- TiVSi4 (space group Amm2, #38), under biaxial strain of +3.6% in the (001) plane, other dimensions fixed: DFT (PBEsol) N(E) within ~0.2 eV of E_F 0.558 states/eV per atom, E_strain 40.35 meV/atom, average in-plane stress (tensile positive) 12.47 GPa
- WTi2VSi4 (space group Pmm2, #25), biaxially strained by -0.75% in the (001) plane: DFT (PBEsol) N(E) within ~0.2 eV of E_F 0.541 states/eV per atom
- La2NP (space group R-3m, #166), under biaxial strain of -4.5% in the (0001) plane, other dimensions fixed: DFT (PBE) (remark: doubtful) N(E) within ~0.2 eV of E_F 0.191 states/eV per atom
- Cu2AlSb (space group Pmn2_1, #31), -1.5% uniaxial deformation along [001]: DFT (PBE) N(E) within ~0.2 eV of E_F 0.326 states/eV per atom, E_strain 1.304 meV/atom, applied uniaxial stress (σ > 0 for tension) -1.677 GPa
- PbWS2Se2 (space group P2/m, #10), uniaxial [001] strain of +1.6%, laterally clamped: rev-vdW-DF2 (remark: doubtful) N(E) within ~0.2 eV of E_F 0.348 states/eV per atom
- HfSeTe, 2D form, lattice fixed to that of WSeTe: DFT (PBEsol) N(E) within ~0.2 eV of E_F 0.945 states/eV per atom
- W3Mo2 (space group C2/m), -0.8% biaxial strain in the (001) plane: DFT (r2SCAN) N(E) within ~0.2 eV of E_F 0.471 states/eV per atom, E_strain 3.648 meV/atom, average in-plane stress (tensile positive) -4.565 GPa
- SrAl4 (space group I4/mmm), +3% uniaxial strain along [001]: PBE+D3(BJ) (remark: doubtful) N(E) within ~0.2 eV of E_F 0.252 states/eV per atom